According to DD-RSH-CAM, a selenium vacancy (V(Se)) in MgHg2Cd2Se5 [I-4m2, tetragonal] (2c site (0, 0.5, 0.25)) has a transition level ε(+2/0) measured from the VBM of 1.14 eV and a transition level ε(+2/0) measured down from the CBM of 0.22 eV.
At the r2SCAN level, the (103) surface of YCo2Ge2 [I4/mmm] (ending in Co over Ge) shows an out-of-plane displacement of outer cobalt atoms (positive away from the slab centre) of -0.39 angstrom.